DFT results

gas-phase reaction B(OEt)3 + H2S → B(OEt)2(SH) + EtOH
functional: ωB97M-V//PBE0-D3(BJ)
remark: not checked against measurements; the barrier from the reactants' complex may be much higher
H$_{TS}$ − ΣH(separated reactants) at 298 K, one step: 115.9 kJ mol⁻¹
apparent Gibbs free energy barrier of the single step at 298 K and 1 bar, relative to infinitely separated reactants: 160 kJ mol⁻¹
apparent Gibbs free energy barrier of the single step at 500 K and 1 bar, relative to infinitely separated reactants: 191 kJ mol⁻¹
apparent Gibbs free energy barrier of the single step at 700 K and 1 bar, relative to infinitely separated reactants: 221 kJ mol⁻¹

initially bare (110) surface of rutile TiO$_{2}$ after exchanging 5.2 oxygen atoms per square nanometer for 2 bromine atoms apiece, 1.15 nm² surface cell
functional: RPBE//r²SCAN+rVV10
remark: a rebuilt layer, which a real surface needn't reach; sensitive to the slab's thickness
shift of the vacuum level from the unmodified surface, relative to the potential deep in the slab: 0.90 eV

hydrogenated amorphous carbon (a-C:H, 36 at.% H, C$_{96}$H$_{54}$ cell), reaction C=C + H2O → C(OH)-CH of one molecule with one C=C bond, lowest value found among bonds of this type
functional: PBE0-D3(BJ) on r²SCAN+rVV10 geometries
remark: barely checked against measurements; the glass is a bond-switching model; probably about 0.2 eV too low, to judge by coupled cluster on molecules
TS energy (relative to the isolated molecule and bare glass): 1.69 eV

4H-SiC, Ga$_{C}$ defect, 4H phase, h site of the C sublattice, +2 charge state, spin moment 3 μ$_{B}$
functional: PBEsol (partly with r²SCAN force constants) + T-matrix
remark: not checked against measurements; the defect's scattering is probably a little low; a weak resonance can come from the cell's size; leaves out scattering by the defect's spin or reorientation; from a small supercell, whose images affect the defect strongly
resonant frequency of phonon–defect scattering: 3.8 THz

the reaction cyclo[CCHCHCHCH]* + O* → cyclo[CCCHCHCH]* + OH* on Ru(10-11)
functional: harmonic transition-state theory on RPBE//rev-vdW-DF2
log10 k$_{fwd}$ (s⁻¹ per site, unit coverages) at 200 °C: -2.8
log10 k$_{fwd}$ (s⁻¹ per site, unit coverages) at 300 °C: 0.0
log10 k$_{fwd}$ (s⁻¹ per site, unit coverages) at 400 °C: 2.0
log10 k$_{b}$ (s⁻¹ per site, unit coverages) at 300 °C: 4.3

transfer of one O atom from adsorbed CH$_{3}$NC(CH$_{3}$)(O)NCH$_{3}$ to the Ni(111) surface to leave adsorbed Me-amd, Me-amd: N,N'-dimethylacetamidinate
functional: r²SCAN+rVV10//rev-vdW-DF2
remark: the same calculation in rev-vdW-DF2 missed its lab check
barrier height from the adsorbed reactant to the transition state: 0.12 eV

Hf$_{0.5}$Zr$_{0.5}$O$_{2}$:Cr (Pca2₁, 18.8% cation-site substitution, 4.69% of O sites vacant for charge balance), σ = 0, Hf$_{13}$Zr$_{13}$Cr$_{6}$O$_{61}$ SQS (one configuration), monodomain, direction 1 = longest axis, direction 3 = +P defined from the fluorite structure
functional: LDA
remark: not checked against measurements
elastic modulus C11: 303 GPa
elastic modulus C22: 350 GPa
elastic modulus C33: 333 GPa
elastic modulus C23: 111 GPa
elastic modulus C13: 100 GPa
elastic modulus C12: 122 GPa

rock salt AlN with Mg on 8.33% of the cation sites and Zr on 8.33% of the cation sites, stress-free, one quasi-random Al40Mg4Zr4N48 cell
functional: r²SCAN+rVV10
average Bader charge of Al: 2.54 e
average Bader charge of Zr: 2.36 e
average Bader charge of Mg: 1.71 e
average Bader charge of N: -2.45 e

one W atom on a free-standing pristine TiS$_{2}$ monolayer with the octahedral 1T structure
functional: HSE06+rVV10 on r²SCAN+rVV10 geometries
remark: the same calculation in r2SCAN+rVV10 missed its lab check
ΔE$_{TS}$ for atom permeation, referenced to the gas-phase atom: -4.56 eV

gas-phase reaction Si(vinyl)Cl3 → SiCl3 + vinyl
functional: a collision-limit estimate on r²SCAN-D4//PBE0-D3(BJ)
remark: not checked against measurements
upper limit of log10 k∞ (k∞ in s⁻¹) at 200 °C: -23.2
upper limit of log10 k∞ (k∞ in s⁻¹) at 300 °C: -15.8
upper limit of log10 k∞ (k∞ in s⁻¹) at 400 °C: -10.6

bare Mo(110) surface, surface Mo atom (bonded to 10 Mo, and to Cl of the adsorbate; level with the adsorbate-free surface's top heavy atom; one of 6 alike) beside reacted Cl2 (split into 2 × Cl (on Mo)), surface coverage 0.89 nm⁻²
functional: r²SCAN+rVV10
remark: other products may be lower
smallest bond length d(Mo–Mo): 2.60 Å
upper end of the Mo–Mo bond-length range: 3.15 Å
interatomic distance of the Mo-Cl bond (substrate to adsorbate): 2.56 Å

pristine Cu(111), HfCl4 adsorbed on a full inhibitor layer of butylphosphonic acid (bound by BuPO3H2 → PC4H10O3* + ½ H2; 5.4 per nm²), less one molecule per cell,, 1.48 nm² supercell, gas pressure 10 Pa
functional: transition-state theory on rev-vdW-DF2//r²SCAN+rVV10
remark: not checked against measurements; the adsorbed precursor has a lower state, perhaps behind a barrier; the reference layer relaxed to a lower form; with estimated vibrations
log10(θ) at adsorption-desorption equilibrium for the intact molecule, 250 °C, reactions ignored: -11.0

one W atom on free-standing pristine monolayer 1H-WSe2, where it lands, in a periodic sheet of 81 atoms
functional: HSE06+rVV10 on r²SCAN+rVV10 geometries
HOMO level, with the atom-side vacuum level as zero: -4.74 eV
absolute LUMO level on the vacuum scale, atom side: -3.66 eV

T-phase (P42/nmc) ZrO$_{2}$ (100) film with 8 layers of metal ions and vacuum on both sides, 3 O removed from each face of the 37 Å² slab cell with 2 F added for each one, indexed using cell edges of 3.6, 3.6 and 5.2 Å
functional: r²SCAN+rVV10
remark: not checked against measurements; it may have no barrier to the lower form; rough, as the bare film leaves this phase; only metastable
substitution energy per O replaced with 2 F, relative to the clean slab, with HF as reactant and H$_{2}$O as by-product (negative if exothermic): -1.851 eV

an extra Ca atom in amorphous Ta2O5, charge +2, Fermi level at mid-gap, mean over cells' lowest sites
functional: r²SCAN+rVV10 on r²SCAN geometries
remark: not checked against measurements; a learned potential made the glass
E$_{sol}$ vs. bulk Ca: -6.31 eV
solution energy with a gas-phase Ca atom as reference: -8.54 eV

wurtzite Zn0.67Mg0.33O with Y on 8.33% of the cation sites and compensating vacancies on 4.17% of the cation sites, stress-free, one quasi-random Zn26Mg16Y4O48 cell, uniform polarization reversal through the layered hexagonal structure
functional: HSE06 on r²SCAN+rVV10 geometries
remark: not checked against measurements; includes an atom's hop to another site
ferroelectric switching barrier: 60.9 meV per formula unit